Simulation summary

According to LDA, the (010) surface plane of CsPdBr<sub>3</sub> in C2/m (21.4 Å film) has a conduction band minimum below the vacuum level of 4.96 eV. At the r2SCAN+rVV10 level, a 2D form of W<sub>4</sub>SnS<sub>10</sub> in Cm (2 layers) (remark: doubtful) shows a conduction band minimum below the vacuum level of 5.58 eV. At the HSE06 level, the (010) surface plane of Mg<sub>3</sub>HfTi<sub>2</sub>N<sub>6</sub> in C2/m (4.6 Å film) shows a conduction band minimum below the vacuum level of 3.46 eV. At the LDA level, the (010) surface plane of β-SrHN (7.8 Å film) shows a conduction band minimum below the vacuum level of 1.32 eV. According to GGA-PBEsol, the (11-20) surface of AlNbCN in P3m1 (6.4 Å film) has a conduction band minimum below the vacuum level of 3.75 eV. At the LDA level, the (11-20) surface plane of MgCdZn<sub>2</sub>Te<sub>4</sub> in R3m (6.6 Å film) shows a conduction band minimum below the vacuum level of 3.53 eV. According to r2SCAN+rVV10+SOC, a 2D form of NiCl<sub>2</sub> in P6<sub>3</sub>mc (1 layer) has a conduction band minimum below the vacuum level of 5.00 eV. According to r2SCAN+rVV10, the (001) surface plane of ScGa<sub>2</sub>AlO<sub>6</sub> in C2/c (7.7 Å film) has a conduction band minimum below the vacuum level of 3.72 eV. According to GGA-PBEsol, the (010) surface plane of MgZn<sub>2</sub>Se<sub>2</sub>Te in Cm (4.2 Å film) has a conduction band minimum below the vacuum level of 3.22 eV. At the HSE06 level, the As<sub>S</sub> defect (site 2 of 2) in a sheet of Mo<sub>3</sub>S<sub>2</sub>Se<sub>4</sub> (16.7% As) (remark: doubtful) shows a conduction band minimum below the vacuum level of 5.24 eV. At the HISS level, the (100) surface plane of AlB<sub>2</sub>N<sub>2</sub>P in I-4m2 (8.9 Å film) shows a conduction band minimum below the vacuum level of 3.32 eV. According to mTASK, the (100) surface plane of GaS in Pnnm (10.4 Å film) has a conduction band minimum below the vacuum level of 3.19 eV. At the GGA-PBEsol level, the (001) surface of wolframite-type MgWO4 in P2/c (9.9 Å film) shows a conduction band minimum below the vacuum level of 4.02 eV. At the EV93 level, the (010) surface plane of ordered Si<sub>0.5</sub>Ge<sub>0.25</sub>Sn<sub>0.25</sub> in Fmm2 (9.7 Å film, hydrogen-capped) shows a conduction band minimum below the vacuum level of 3.24 eV. At the HSE03 level, the (10-10) surface plane of beta-NaN<sub>3</sub> (10.5 Å film) shows a conduction band minimum below the vacuum level of 2.32 eV. According to vdW-DF2, the (11-20) surface plane of Cd<sub>2</sub>HgO<sub>3</sub> in R-3m (3.4 Å film) has a conduction band minimum below the vacuum level of 4.55 eV. According to HSE12, a (110) thin film of SrSiAs<sub>2</sub> (about 10 Å thick (on the ordered crystal's own axes), with Bi for the outermost As) has a conduction band minimum below the vacuum level of 3.23 eV. At the LDA level, a 2D form of InRhF<sub>6</sub> in C2/m (3 layers) shows a conduction band minimum below the vacuum level of 5.99 eV. According to N12, the (11-20) surface plane of ordered In<sub>0.25</sub>Al<sub>0.75</sub>Sb in R3m (4.4 Å film) has a conduction band minimum below the vacuum level of 3.34 eV. At the PBE0@PBE level, a 2D form of 2H-WTe<sub>2</sub> (4 layers) shows a conduction band minimum below the vacuum level of 3.19 eV. According to r²SCAN, the (001) surface plane of CuTa<sub>2</sub>O<sub>6</sub> in P-1 (5.9 Å film) (remark: not the ground state) has a conduction band minimum below the vacuum level of 3.60 eV. At the BEEF-vdW level, the (11-20) surface plane of Rb<sub>2</sub>YScS<sub>4</sub> in P-3m1 (3.9 Å film) shows a conduction band minimum below the vacuum level of 2.51 eV. At the GGA-PBEsol level, the (010) surface plane of RbC in Pnma (9.4 Å film) shows a conduction band minimum below the vacuum level of 0.65 eV. At the r²SCAN level, the (100) surface plane of Pb<sub>3</sub>Sn<sub>2</sub>SeTe<sub>4</sub> in Imm2 (4.5 Å film) shows a conduction band minimum below the vacuum level of 3.54 eV.